Computed values

- Dy3Ag6Sn5(011) slab (space group Immm): RPBE E_ads(H) from RPBE -0.21 eV, ΔE_ads(OH) at the RPBE level -1.37 eV, DFT-RPBE adsorption energy of atomic hydrogen minus that of OH 1.16 eV
- Ru2WSi(102) slab (space group P4/mmm): RPBE E_ads(H) from RPBE -0.81 eV, ΔE_ads(CO) at the RPBE level -1.786 eV, DFT-RPBE adsorption energy of atomic hydrogen minus that of CO 0.98 eV
- MgAlSi (space group Pnma): RPBE E_ads(H) from RPBE -0.16 eV
- Pt2AuH2(114) slab (space group I4/mmm): RPBE E_ads(H) from RPBE -0.08 eV
- Ce2Zn(107) slab (space group I4/mmm), slab: large: RPBE E_ads(H) from RPBE -0.47 eV
- FeCo4(310) slab (space group I4/m): RPBE E_ads(H) from RPBE -0.43 eV, ΔE_ads(OH) at the RPBE level -0.45 eV, DFT-RPBE adsorption energy of atomic hydrogen minus that of OH 0.02 eV
- FeB-type ZrGe(010) slab, slab: large: RPBE E_ads(H) from RPBE -0.299 eV
- Gd2Ru2In(001) slab (space group Immm): RPBE E_ads(H) from RPBE -0.404 eV
- ordered TiGe0.5Si0.5(012) slab (space group P2_1/m): RPBE E_ads(H) from RPBE -0.06 eV, E_ads(S) from RPBE -1.57 eV, RPBE adsorption energy difference E_ads(H) − E_ads(S) 1.51 eV
- L12 Cu3Au (space group Pm-3m), (111) surface: RPBE E_ads(H) from RPBE -0.09 eV, ΔE_ads(OH) at the RPBE level 0.39 eV, DFT-RPBE adsorption energy of atomic hydrogen minus that of OH -0.48 eV
- Au2Bi3Sb(10-11) slab (space group R-3): RPBE E_ads(H) from RPBE 0.56 eV, E_ads(O) from RPBE 1.10 eV, RPBE adsorption energy difference E_ads(H) − E_ads(O) -0.54 eV
- ScTiN2(10-14) slab (space group R-3m): RPBE E_ads(H) from RPBE 0.57 eV
- L12 FePd3(111) slab: RPBE E_ads(H) from RPBE -0.31 eV, E_ads(S) from RPBE -1.239 eV, RPBE adsorption energy difference E_ads(H) − E_ads(S) 0.93 eV
- LuPt2B (space group P6222): RPBE (remark: −0.79 eV and −0.53 eV on other faces) E_ads(H) from RPBE -0.81 eV
- AgGe3Te4(10-1) slab (space group Pm): RPBE (remark: relaxed again to a c axis 8% longer than its try's) E_ads(H) from RPBE 0.32 eV
- VNi15Sn4(115) slab (space group P4/mmm): RPBE E_ads(H) from RPBE -0.75 eV, ΔE_ads(OH) at the RPBE level -0.76 eV, DFT-RPBE adsorption energy of atomic hydrogen minus that of OH 0.02 eV
- MnFeCo2(100) slab (space group P4/mmm): RPBE E_ads(H) from RPBE -0.64 eV, E_ads(S) from RPBE -2.32 eV, RPBE adsorption energy difference E_ads(H) − E_ads(S) 1.68 eV
- Zr4Pd2N (space group Fd-3m): RPBE (remark: −1.17 eV on another face) E_ads(H) from RPBE -0.969 eV
- Ti5Cr (space group Cmmm), (010) surface: RPBE E_ads(H) from RPBE -1.04 eV, ΔE_ads(OH) at the RPBE level -2.271 eV, DFT-RPBE adsorption energy of atomic hydrogen minus that of OH 1.24 eV
- LiRh3Zn4 (space group I4/mmm): RPBE (remark: −0.55 eV and −0.34 eV on other faces) E_ads(H) from RPBE -0.35 eV
- BaMg2In2(103) slab (space group I4/mmm): RPBE E_ads(H) from RPBE 0.03 eV
- Sc2FeIr5B2 (space group P4/mbm), (311) surface: RPBE E_ads(H) from RPBE -0.86 eV, E_ads(O) from RPBE -1.13 eV, RPBE adsorption energy difference E_ads(H) − E_ads(O) 0.27 eV
- L10 PdZn(101) slab: RPBE E_ads(H) from RPBE -0.04 eV
- Sr2PtZn(0001) slab (space group R3m): RPBE E_ads(H) from RPBE -0.409 eV, ΔE_ads(CO) at the RPBE level -0.45 eV, DFT-RPBE adsorption energy of atomic hydrogen minus that of CO 0.04 eV
- PdTe2 (space group P-3m1), (0001) surface: RPBE E_ads(H) from RPBE 0.57 eV, E_ads(N) from RPBE 2.51 eV, RPBE adsorption energy difference E_ads(H) − E_ads(N) -1.941 eV
- BaCr2O4(010) slab (space group Pmmn): RPBE E_ads(H) from RPBE 0.15 eV
- MnSn4(001) slab (space group I4/mmm): RPBE E_ads(H) from RPBE 0.36 eV, ΔE_ads(OH) at the RPBE level 0.32 eV, DFT-RPBE adsorption energy of atomic hydrogen minus that of OH 0.04 eV
- AgCuZnSiTe4(010) slab (space group Pc): RPBE E_ads(H) from RPBE 1.15 eV
- WFeB(210) slab (space group Pnma): RPBE E_ads(H) from RPBE -0.68 eV, ΔE_ads(OH) at the RPBE level -0.47 eV, DFT-RPBE adsorption energy of atomic hydrogen minus that of OH -0.21 eV
- Nd6RhTe5 (space group C2/m), (10-1) surface: RPBE E_ads(H) from RPBE -0.72 eV, ΔE_ads(OH) at the RPBE level -1.22 eV, DFT-RPBE adsorption energy of atomic hydrogen minus that of OH 0.50 eV
- Rb3Sn4(001) slab (space group Immm): RPBE (remark: relaxed again to a volume 10% larger than its try's) E_ads(H) from RPBE 0.11 eV, ΔE_ads(OH) at the RPBE level -0.43 eV, DFT-RPBE adsorption energy of atomic hydrogen minus that of OH 0.53 eV
- Pd6Ag5Sb(123) slab (space group Immm): RPBE E_ads(H) from RPBE -0.23 eV, E_ads(S) from RPBE -0.756 eV, RPBE adsorption energy difference E_ads(H) − E_ads(S) 0.52 eV